Q: What does transition-state theory on r2SCAN+rVV10 give for the reaction Mo(PhEt)2 → C16H19Mo* + H* (by C-H scission; Mo(PhEt)2 = bis(ethylbenzene)molybdenum) on bare TiSi₂ (C54) (001) (in-plane cell area 1.57 nm², pressure of the gas 10 Pa) (remark: this method missed its lab check on sticking probabilities; a higher saddle may lie on the way; a structure isn't fully relaxed; assumes that the H is carried off; crowded by its periodic images; the adsorbed molecule has a nearly broken bond; the slab has a lower form)?
A: The log₁₀ of the net reaction rate per surface site (s⁻¹) at 150 °C, side reactions ignored is 4.2, the log₁₀ of the net reaction rate per surface site (s⁻¹) at 250 °C, side reactions ignored is 4.1, the log₁₀ of the net reaction rate per surface site (s⁻¹) at 350 °C, side reactions ignored is 4.1 and the log₁₀ of the net reaction rate per surface site (s⁻¹) at 450 °C, side reactions ignored is 4.0.

Task: estimate the transition-state theory on rev-vdW-DF2//r2SCAN+rVV10 result for the reaction O-[C3H9Si]* + Cu(hfac)2 → O-Cu(hfac)* + [C3H9Si]hfac (Cu(hfac)2 = bis(hexafluoroacetylacetonato)copper) at a full inhibitor layer of (dimethylamino)trimethylsilane (bound by SiMe3(NMe2) + H* → SiC3H9* + C2H7N; 2.8 per nm²) on amorphous SiO₂ with 4.1 OH/nm² (in-plane cell area 1.45 nm², pressure of the gas 10 Pa) (remark: not checked against measurements; crowded by its periodic images; one patch of a glass that a learned potential made; the slab has a lower form; with estimated vibrations).
Answer: log₁₀ of the net reaction rate per surface site (s⁻¹) at 150 °C, side reactions ignored -26.7, log₁₀ of the net reaction rate per surface site (s⁻¹) at 250 °C, side reactions ignored -22.2 and log₁₀ of the net reaction rate per surface site (s⁻¹) at 350 °C, side reactions ignored -19.1

Task: estimate the transition-state theory on optB88-vdW//r2SCAN+rVV10 result for the reaction [C4H9S]* + Ru(C6H6)(chd) → [C4H9S]Ru(C6H6)* + chd (Ru(C6H6)(chd) = (benzene)(1,3-cyclohexadiene)ruthenium) at a full inhibitor layer of butanethiol (bound by BuSH → C4H9S* + ½ H2; 6.1 per nm²), less one molecule per cell, on clean (111) surface of copper (in-plane cell area 1.48 nm², pressure of the gas 10 Pa) (remark: not checked against measurements; from a constrained structure, not a true saddle; its electronic state is in doubt; the final products' energy is unknown; with estimated vibrations).
Answer: log₁₀ of the net reaction rate per surface site (s⁻¹) at 150 °C, side reactions ignored -41.2, log₁₀ of the net reaction rate per surface site (s⁻¹) at 250 °C, side reactions ignored -33.5 and log₁₀ of the net reaction rate per surface site (s⁻¹) at 350 °C, side reactions ignored -28.2

Q: What does transition-state theory on optB88-vdW//r2SCAN+rVV10 give for the reaction [C6H6N]H* + Ru(EtCp)2 → [C6H6N]Ru(EtCp)* + EtCpH (Ru(EtCp)2 = bis(ethylcyclopentadienyl)ruthenium) at a full inhibitor layer of aniline (bound by aniline → aniline*; 3.3 per nm²) on amorphous HfO₂ surface with 6.7 F atoms per nm² (in-plane cell area 1.19 nm², pressure of the gas 10 Pa) (remark: not checked against measurements; a higher saddle may lie on the way; a spectator ligand has slipped on or left its metal; one patch of a glass that a learned potential made; the slab has a lower form; with estimated vibrations)?
A: The log₁₀ of the net reaction rate per surface site (s⁻¹) at 150 °C, side reactions ignored is -38.3, the log₁₀ of the net reaction rate per surface site (s⁻¹) at 250 °C, side reactions ignored is -31.2 and the log₁₀ of the net reaction rate per surface site (s⁻¹) at 350 °C, side reactions ignored is -26.4.

Q: What does transition-state theory on rev-vdW-DF2//r2SCAN+rVV10 give for the reaction Ru(C5H5)(CO)2* + H2 → RuH(C5H5)(CO)2* + H* (with that H on an atom that held the fragment, and then RuC7H6O2 leaves to the gas) on amorphous WO3 with 4.1 OH per nm² (a model of tungsten's native oxide), carrying the product of O-H* + RuCpEt(CO)2 → O-Ru(C5H5)(CO)2* + C2H6 (1.46 nm² cell, gas at 10 Pa) (remark: not checked against measurements; an upper limit; one patch of a glass that a learned potential made; the precursor's own reaction is doubtful)?
A: The log₁₀ of the net reaction rate per surface site (s⁻¹) at 150 °C, side reactions ignored is -9.4, the log₁₀ of the net reaction rate per surface site (s⁻¹) at 250 °C, side reactions ignored is -6.9, the log₁₀ of the net reaction rate per surface site (s⁻¹) at 350 °C, side reactions ignored is -5.1 and the log₁₀ of the net reaction rate per surface site (s⁻¹) at 450 °C, side reactions ignored is -3.8.

Task: estimate the transition-state theory on r2SCAN+rVV10 result for the reaction Ru(EtCp)(NC4H4) → Ru(NC4H4)* + EtCp* (Ru(EtCp)(NC4H4) = (ethylcyclopentadienyl)(pyrrolyl)ruthenium) on clean (111) surface of platinum (in-plane cell area 1.07 nm², pressure of the gas 10 Pa) (remark: this method missed its lab check on sticking probabilities; a lower, reacted state exists; crowded by its periodic images; its electronic state is in doubt; with estimated vibrations).
Answer: log₁₀ of the net reaction rate per surface site (s⁻¹) at 150 °C, side reactions ignored 3.0, log₁₀ of the net reaction rate per surface site (s⁻¹) at 250 °C, side reactions ignored 4.1, log₁₀ of the net reaction rate per surface site (s⁻¹) at 350 °C, side reactions ignored 4.1 and log₁₀ of the net reaction rate per surface site (s⁻¹) at 450 °C, side reactions ignored 4.0

Q: What does transition-state theory on r2SCAN+rVV10 give for the reaction C2H5S* + H2 → C2H6S + H* at a full inhibitor layer of diethyl sulfide (bound by Et2S → C2H5S* + C2H5*; 2.2 per nm²) on clean TiN (100) facet (in-plane cell area 1.78 nm², pressure of the gas 10 Pa) (remark: this method missed its lab check on layers' densities and losses)?
A: The log₁₀ of the net reaction rate per surface site (s⁻¹) at 150 °C, side reactions ignored is -11.7, the log₁₀ of the net reaction rate per surface site (s⁻¹) at 250 °C, side reactions ignored is -8.1, the log₁₀ of the net reaction rate per surface site (s⁻¹) at 350 °C, side reactions ignored is -5.7 and the log₁₀ of the net reaction rate per surface site (s⁻¹) at 450 °C, side reactions ignored is -3.9.

Q: What does transition-state theory on rev-vdW-DF2//r2SCAN+rVV10 give for the reaction [C4H9S]* + Ru(tmm)(CO)3 → [C4H9S]Ru(tmm)(CO)2* + CO (Ru(tmm)(CO)3 = tricarbonyl(trimethylenemethane)ruthenium) at a full inhibitor layer of butanethiol (bound by BuSH → C4H9S* + ½ H2; 5.0 per nm²), less one molecule per cell, on molybdenum (110) surface with an ordered (2×1) oxygen adlayer in three-fold hollows at half-monolayer coverage (in-plane cell area 1.82 nm², pressure of the gas 10 Pa) (remark: not checked against measurements; a higher saddle may lie on the way; an unconfirmed saddle; the reference layer relaxed to a lower form; with estimated vibrations)?
A: The log₁₀ of the net reaction rate per surface site (s⁻¹) at 150 °C, side reactions ignored is -25.0, the log₁₀ of the net reaction rate per surface site (s⁻¹) at 250 °C, side reactions ignored is -20.5 and the log₁₀ of the net reaction rate per surface site (s⁻¹) at 350 °C, side reactions ignored is -17.4.

Q: What does transition-state theory on HSE06-D3(BJ)//r2SCAN+rVV10 give for the reaction Ru(tmm)(CO)3 → Ru(tmm)(CO)2* + CO (Ru(tmm)(CO)3 = tricarbonyl(trimethylenemethane)ruthenium) at a full inhibitor layer of ethanol (bound by EtOH + OH* → C2H5O* + H2O; 4.5 per nm²) on hydroxylated ZrO₂(1̄11) in the monoclinic phase, with 4.5 bridging OH/nm² (in-plane cell area 1.33 nm², pressure of the gas 10 Pa) (remark: not checked against measurements; a higher saddle may lie on the way; from a constrained structure, not a true saddle; other bonds change too; the constraint may raise the top; with estimated vibrations)?
A: The log₁₀ of the net reaction rate per surface site (s⁻¹) at 150 °C, side reactions ignored is -34.7, the log₁₀ of the net reaction rate per surface site (s⁻¹) at 250 °C, side reactions ignored is -28.2 and the log₁₀ of the net reaction rate per surface site (s⁻¹) at 350 °C, side reactions ignored is -23.8.

Q: What does transition-state theory on rev-vdW-DF2//r2SCAN+rVV10 give for the reaction C8H10N* + H2O → PhNMe2 + OH* at a full inhibitor layer of N,N-dimethylaniline (bound by PhNMe2 → C8H10N* + ½ H2; 2.0 per nm²) on bare W(110) (1.48 nm² cell, gas at 10 Pa) (remark: r2SCAN+rVV10 missed its lab check on layers' densities and losses; a higher saddle may lie on the way; a lower path may exist; the loss may only thin the layer)?
A: The log₁₀ of the net reaction rate per surface site (s⁻¹) at 150 °C, side reactions ignored is -12.6, the log₁₀ of the net reaction rate per surface site (s⁻¹) at 250 °C, side reactions ignored is -10.1, the log₁₀ of the net reaction rate per surface site (s⁻¹) at 350 °C, side reactions ignored is -8.3 and the log₁₀ of the net reaction rate per surface site (s⁻¹) at 450 °C, side reactions ignored is -7.1.

Task: estimate the transition-state theory on optB88-vdW//r2SCAN+rVV10 result for the reaction [C5H7O2]* + Hf(NMe2)4 → NMe2* + [C5H7O2]Hf(NMe2)3* (Hf(NMe2)4 = tetrakis(dimethylamido)hafnium) at a full inhibitor layer of acetylacetone (enol) (bound by Hacac + OH* → C5H7O2* + H2O; 3.6 per nm²) on amorphous Al₂O₃ with 7.2 OH/nm² (in-plane cell area 1.11 nm², pressure of the gas 10 Pa) (remark: not checked against measurements; from a constrained structure, not a true saddle; one patch of a glass that a learned potential made; the product can fall back, so it assumes a further step that takes 1 s; the slab has a lower form; the top may be a constrained point on the way into the layer; with estimated vibrations).
Answer: log₁₀ of the net reaction rate per surface site (s⁻¹) at 150 °C, side reactions ignored -22.0 and log₁₀ of the net reaction rate per surface site (s⁻¹) at 250 °C, side reactions ignored -18.8

Task: estimate the transition-state theory on r2SCAN+rVV10 result for the reaction Ru(dmbd)(CO)3 → Ru(dmbd)(CO)2* + CO (Ru(dmbd)(CO)3 = tricarbonyl(2,3-dimethylbutadiene)ruthenium) on β-Si3N4(0001) with 6.0 Si-H and 6.0 NH per nm² (1.50 nm² cell, gas at 10 Pa) (remark: this method missed its lab check on sticking probabilities).
Answer: log₁₀ of the net reaction rate per surface site (s⁻¹) at 150 °C, side reactions ignored -21.1, log₁₀ of the net reaction rate per surface site (s⁻¹) at 250 °C, side reactions ignored -17.1, log₁₀ of the net reaction rate per surface site (s⁻¹) at 350 °C, side reactions ignored -14.3 and log₁₀ of the net reaction rate per surface site (s⁻¹) at 450 °C, side reactions ignored -12.3

Q: What does transition-state theory on optB88-vdW//r2SCAN+rVV10 give for the reaction Ru(EtCp)2 → C14H17Ru* + H* (by C-H scission; Ru(EtCp)2 = bis(ethylcyclopentadienyl)ruthenium) at a full inhibitor layer of butanethiol (bound by BuSH + OH* → C4H9S* + H2O; 4.1 per nm²) on amorphous MoO₃ with 4.1 × 10¹⁴ OH/cm² (model of Mo native oxide) (in-plane cell area 1.46 nm², pressure of the gas 10 Pa) (remark: not checked against measurements; a higher saddle may lie on the way; a surface atom is drawn up, over an unknown barrier; from a constrained structure, not a true saddle; its electronic state is in doubt; one patch of a glass that a learned potential made; the product can fall back, so it assumes a further step that takes 1 s; with estimated vibrations)?
A: The log₁₀ of the net reaction rate per surface site (s⁻¹) at 150 °C, side reactions ignored is -21.1, the log₁₀ of the net reaction rate per surface site (s⁻¹) at 250 °C, side reactions ignored is -19.7 and the log₁₀ of the net reaction rate per surface site (s⁻¹) at 350 °C, side reactions ignored is -18.8.

Task: estimate the transition-state theory on optB88-vdW//r2SCAN+rVV10 result for the reaction Ru(EtCp)2 → C14H17Ru* + H* (by C-H scission; Ru(EtCp)2 = bis(ethylcyclopentadienyl)ruthenium) at a full inhibitor layer of butylphosphonic acid (bound by BuPO3H2 → PC4H10O3* + ½ H2; 5.4 per nm²), less one molecule per cell, on clean (0001) surface of cobalt (in-plane cell area 1.47 nm², pressure of the gas 10 Pa) (remark: not checked against measurements; assumes that the H is carried off; with estimated vibrations).
Answer: log₁₀ of the net reaction rate per surface site (s⁻¹) at 150 °C, side reactions ignored -17.2, log₁₀ of the net reaction rate per surface site (s⁻¹) at 250 °C, side reactions ignored -14.2 and log₁₀ of the net reaction rate per surface site (s⁻¹) at 350 °C, side reactions ignored -12.1

Q: What does transition-state theory on optB88-vdW//r2SCAN+rVV10 give for the reaction Ru(acac)2(CO)2 → Ru(acac)2(CO)* + CO* (Ru(acac)2(CO)2 = bis(acetylacetonato)dicarbonylruthenium) at a full inhibitor layer of bis(dimethylamino)dimethylsilane (bound by SiMe2(NMe2)2 → SiC6H17N2* + ½ H2; 1.9 per nm²), less one molecule per cell, on clean (0001) surface of ruthenium (in-plane cell area 1.57 nm², pressure of the gas 10 Pa) (remark: not checked against measurements; the product can fall back, so it assumes a further step that takes 1 s; with estimated vibrations)?
A: The log₁₀ of the net reaction rate per surface site (s⁻¹) at 150 °C, side reactions ignored is 4.1, the log₁₀ of the net reaction rate per surface site (s⁻¹) at 250 °C, side reactions ignored is 3.8 and the log₁₀ of the net reaction rate per surface site (s⁻¹) at 350 °C, side reactions ignored is 3.5.

Q: What does transition-state theory on rev-vdW-DF2//r2SCAN+rVV10 give for the reaction MoO2Cl2 → MoO2Cl* + Cl* at a full inhibitor layer of butanethiol (bound by BuSH + OH* → C4H9S* + H2O; 5.8 per nm²) on (0001) facet of hexagonal La₂O₃ bearing 10.0 hydroxyl (OH) groups per square nanometer (in-plane cell area 1.20 nm², pressure of the gas 10 Pa) (remark: not checked against measurements; from a constrained structure, not a true saddle; includes a rearrangement of the surface; other bonds change too; the product can fall back, so it assumes a further step that takes 1 s; the slab has a lower form; the surface has many forms, and lower ones may exist; with estimated vibrations)?
A: The log₁₀ of the net reaction rate per surface site (s⁻¹) at 250 °C, side reactions ignored is -27.1, the log₁₀ of the net reaction rate per surface site (s⁻¹) at 400 °C, side reactions ignored is -24.2 and the log₁₀ of the net reaction rate per surface site (s⁻¹) at 550 °C, side reactions ignored is -22.5.